First-principles data

r²SCAN predicts that MgPt2P (Pnma) has a wavelength of the reflectance dip of 560 nm and a reflectance at the dip of 40 %.

r²SCAN predicts that Ca2RhIrGe2 (Ibam) has a wavelength of the reflectance dip of 420 nm and a reflectance at the dip of 34 %.

r²SCAN gives Sc3Ru3Ga2B (P-62m) a wavelength of the reflectance dip of 480 nm and a reflectance at the dip of 45 %.

r²SCAN predicts that Ca3Pd2Zn2P4 (P-3m1) has a wavelength of the reflectance dip of 520 nm and a reflectance at the dip of 28 %.

r²SCAN predicts that Li8AuIn2 (R-3m) has a wavelength of the reflectance dip of 420 nm and a reflectance at the dip of 20 %.

r²SCAN predicts that VCr2Mn (F-43m) has a wavelength of the reflectance dip of 410 nm and a reflectance at the dip of 50 %.

r²SCAN gives CaMnNiAs2 (I-4m2) a wavelength of the reflectance dip of 530 nm and a reflectance at the dip of 36 %.

r²SCAN gives Sc3NiAl5 (P-62m) a wavelength of the reflectance dip of 430 nm and a reflectance at the dip of 44 %.

r2SCAN+rVV10 predicts that BaAu2SiTe4 (I-42m) has a wavelength of the reflectance dip of 400 nm and a reflectance at the dip of 33 %.

r²SCAN predicts that Y3Cu4Sn4 (Immm) has a wavelength of the reflectance dip of 610 nm and a reflectance at the dip of 47 %.

r²SCAN gives YRuGeSi (P21/m) a wavelength of the reflectance dip of 600 nm and a reflectance at the dip of 40 %.

r²SCAN gives ScTi3Sn2N2 (P3m1) a wavelength of the reflectance dip of 400 nm and a reflectance at the dip of 42 %.